Calculated properties

crystal & symmetry & method & remark & net magnetic moment [μB per atom] \\
\hline
NaV$_{2}$F$_{6}$ & No. 12 & DFT-r2SCAN & the magnetic order is undecided & 0.56 \\
orthorhombic yttrium nickelate perovskite & - & DFT-r2SCAN & - & 0.20 \\
Li$_{3}$(TeO$_{3}$)(OH) & No. 164 & r²SCAN+rVV10 & - & 0.00 \\
Hf$_{2}$TaOs$_{5}$Ga$_{2}$ & No. 166 & DFT-r2SCAN & - & 0.00 \\